First-principles data

With RPBE//rev-vdW-DF2, we obtain for the dissociation of adsorbed SiH$_3$CH$_3$ into adsorbed SiH$_2$CH$_3$ and adsorbed H on the Si-terminated (011) surface of PtSi (b < a < c setting) precovered with 6.3 Cl per nm² (1.58 nm² cell) (remark: the surface itself rearranges; the reactant is unbound in this method, so this means little) a barrier height from the adsorbed reactant to the transition state of 1.20 eV. Calculations on an O atom (of a hydroxyl; neighbours Ga at 1.90 Å (which has 4 O), Zn at 1.98 Å (4 O), Zn at 2.46 Å (3 O); H at 0.987 Å; 0.99 Å from the defect) at interstitial H (charge -1; as a hydroxyl; nearest metals Ga at 2.4 Å, Zn at 2.5 Å, Zn at 2.6 Å, Zn at 2.6 Å and Ga at 2.7 Å) in amorphous gallium-zinc oxide (2:1 Ga:Zn) with LAK on r2SCAN geometries (remark: such values missed their lab check; a learned potential made the glass; metals trap two of the electrons; includes a lasting rearrangement of the glass) yield a NQCC C_Q for ¹⁷O of -5.66 MHz and an electric field gradient asymmetry parameter of 0.61. With PBEsol on r2SCAN+rVV10 geometries, we obtain for a free-standing (011) slab of polar orthorhombic (Pca21) Hf$_{0.5}$Zr$_{0.5}$O$_2$ with 12 cation layers (polar axis c, Hf and Zr in alternate planes, with 1 × (F⁻ added on the positive face and O replaced by F on the negative face) per 37 Å² cell) (remark: not checked against measurements; the bare film is only metastable) a ΔE per added surface charge pair vs. the bare slab (HF consumed, H$_2$O released, ΔE < 0 is favorable) of -4.676 eV. Calculations on Y$_{\mathrm{Zn}}$ in cubic magnesium zinc selenide (MgZn$_3$Se$_4$) (P$\bar{4}$3m, #215) (an ordered alloy) with r²SCAN yield a net atomic charge of Y from Bader analysis, defect charge state +1 of 1.95 e. With LAK on r2SCAN geometries, we obtain for an O atom (bonded to 3 Ga; 2.72 Å from the defect) at an O vacancy holding one H (charge -1; as H on metal; the missing O was bonded to 3 Ga; nearest metals Ga at 1.7 Å, Ga at 1.8 Å, Ga at 2.2 Å, In at 3.2 Å and Ga at 3.4 Å) in amorphous indium-gallium oxide (1:5 In:Ga) (remark: such values missed their lab check; a learned potential made the glass; metals trap two of the electrons, and in HSE06 such forms are almost never as stable as charge +1) a NQCC C_Q for ¹⁷O of 5.86 MHz. With r2SCAN with HSE06 band edges, we obtain for Gd$_{\mathrm{In}}$ in tetragonal indium aluminum phosphide (InAlP$_2$) (P$\bar{4}$m2, #115) an only thermodynamically stable charge state of 0.00 e. Calculations on N$_{\mathrm{i}}$ in monoclinic zirconia (net spin 1 μB at charge 0 and 0 μB at charge -1, in a metastable form at charge 0) with HSE06 (remark: one charge is never the lowest (negative U); such barriers missed their lab check, and real ones can be far lower) yield a classical electron-capture energy barrier from the crossing of the configuration-coordinate curves, initial charge 0 of 0.38 eV and a Marcus electron-capture barrier, q = 0 of 0.27 eV. Calculations on the reaction Cu(hfac)(cod)* → Cu(hfac)* + cod* on Al-terminated θ-CuAl2(001) precovered with 3.8 C2H5 per nm² (1.83 nm² cell, cod: 1,5-cyclooctadiene, hfac: hexafluoroacetylacetonate) with harmonic transition-state theory on RPBE//rev-vdW-DF2 (remark: the surface itself rearranges; the layer rearranges into a higher form than its reference, and a lower one may exist; may be too fast, as any rise to the separated fragments isn't counted; further bonds break past the saddle) yield a log10 of the reactive sticking probability at 300 °C, assuming no blocking by the layer of -21.5. With r2SCAN+rVV10//rev-vdW-DF2, we obtain for SiH3Cl adsorbed on Si-terminated IrSi(011) (axes b < a < c) precovered with 2.5 CH2CHCH2 per nm² (1.57 nm² cell) (remark: the same calculation in rev-vdW-DF2 missed its lab check on clean surfaces; an adsorbed state may be short-lived) a change in adsorbate binding energy from the clean surface (positive = weakened, negative = strengthened) of 0.13 eV. With r²SCAN, we obtain for a periodically ordered alloy containing 1 Ru_Cu per 16 Cu lattice sites in copper (Cu) (Fm$\bar{3}$m, #225) (neutral Cu15Ru cell of symmetry Im-3m, in tension along [110], other stresses relaxed) (remark: run without spin, though a magnetic state lies lower at the highest stress) an elastic strain energy per atom under a tensile strain of 1% of 0.5 meV per atom, an elastic strain energy per atom under a tensile strain of 2.5% of 3.0 meV per atom, an elastic strain energy per atom under a tensile strain of 5% of 10.3 meV per atom, an elastic strain energy per atom under a tensile strain of 6.2% of 14.6 meV per atom, an elastic strain energy per atom under a tensile strain of 6.8% of 16.7 meV per atom and an elastic strain energy per atom under a tensile strain of 7.5% of 19.1 meV per atom. Calculations on the Al$_{\mathrm{Ga}}$–Fe$_{\mathrm{Ga}}$ center in wurtzite gallium nitride (P6$_3$mc, #186) (charge 0, spin 5/2, about C1 symmetry, nucleus: Ga with 4 N at 1.95 Å, 3.2 Å from the atom with the most spin) with HSE06 yield a ⁶⁹Ga quadrupolar coupling constant C$_Q$ of -1.90 MHz, an asymmetry parameter η of 0.86, a spin density integrated over the atom's Voronoi cell of 0.009 electrons, a N$_s$↑ − N$_s$↓ in the atom's PAW sphere of 0.002 electrons, a p contribution to the site's PAW-sphere spin magnetisation of 0.004 electrons and an integrated d spin density inside the atomic PAW sphere of 0.004 electrons. With PBE0-D3(BJ)//ωB97X-D3(BJ), we obtain for the product complex of the gas-phase ligand exchange Mo((CH3)3CN)2(N(CH3)2)2 + BH3 → MoH((CH3)3CN)2(N(CH3)2) + BH2N(CH3)2 (singlet) (remark: not checked against measurements) a ΔH_298 with respect to the isolated reactants of -216.0 kJ/mol.